DFT results

## interfacial Pt_Ti in the C49-TiSi2(021)/Si(110) contact, areal density 0.6 × 10¹⁴ cm⁻²
r2SCAN results
remark: another sort of site lies lower; a nearly equal site gives another shift; an idealized interface; this method failed its lab check
change in n-type Schottky barrier height (doped − undoped): -0.01 eV